{"formula": "HfSeH2", "sg": "Pmn21", "case": "uniaxially strained by +2% along [100]", "xc": "hybrid DFT (HSE06)", "volume [Å³/atom]": 11.9}
{"formula": "CuAgCoBr4", "sg": "I-4", "xc": "SevenNet-0 (machine-learned potential)", "transverse speed of sound in a polycrystal [km/s]": 1.081, "elastic Debye temperature [K]": 117.5}
{"formula": "NaCl-type cadmium(II) selenide", "case": "(110) biaxial strain, ε = +2.4%", "xc": "DFT (r2SCAN)", "lowest optical phonon at the zone centre (negative if imaginary) [cm⁻¹]": 47.08}
{"formula": "CoSiSO2", "sg": "Pmc21", "case": "4 GPa", "xc": "r2SCAN+rVV10", "lattice constant a [Å]": 3.170, "lattice constant b [Å]": 5.558, "lattice constant c [Å]": 6.304, "density [g/cm³]": 4.517, "mean distance to the nearest neighbour [Å]": 1.856, "mean distance from the Co site to its 4 nearest neighbours [Å]": 2.092}
{"formula": "Lu2Nb2S3O5", "sg": "P1", "xc": "DFT (PBEsol)", "hole mass (harmonic mean over directions) [m_e]": 0.836, "shear modulus (Hill average) [GPa]": 43.44, "Young's modulus (Hill average) [GPa]": 114.8, "highest zone-centre vibration of the computed cell [cm⁻¹]": 735.0, "Poisson's ratio (Hill average)": 0.322, "longitudinal speed of sound in a polycrystal [km/s]": 5.070}
{"formula": "In6P5As", "sg": "Pmm2", "xc": "DFT (PBEsol)", "lowest optical phonon at the zone centre (negative if imaginary) [cm⁻¹]": 44.11, "mean lattice thermal conductivity at 300 K [W/(m K)]": 33.89, "mean lattice thermal conductivity at 300 K with a single isotope of each element [W/(m K)]": 34.03}
{"formula": "MgHgZn2Te4 (magnesium mercury zinc telluride)", "sg": "P3m1", "case": "-3% (0001) biaxial strain, out-of-plane dimension fixed", "xc": "DFT (PBEsol)", "energy relative to the unstrained cell [meV/atom]": 18.29, "mean in-plane stress, positive in tension [GPa]": -3.375}
{"formula": "copper indium disulfide", "sg": "P3m1", "xc": "vdW-DF2", "energy relative to the I-42d structure [meV/atom]": 67.58}